DFT results

According to rev-vdW-DF2, CH₃CHOH adsorbed on the Ir(111) surface with 1.9 preadsorbed EtCp ligands per nm² (supercell area of 1.61 nm²) has a net Bader charge of the adsorbate of -0.14 e, a ΔWF on adsorption of -0.02 eV and a largest harmonic frequency of the adsorbed species of 3359 cm-1.
According to rev-vdW-DF2, adsorbed CHOH on the rhodium (211) surface already bearing 1.7 methylcyclopentadienyl groups per square nanometer (supercell area of 1.78 nm²) (remark: the layer has a lower arrangement that the search missed) has a net Bader charge of the adsorbate of -0.15 e, a ΔWF on adsorption of 0.03 eV and a largest harmonic frequency of the adsorbed species of 3168 cm-1.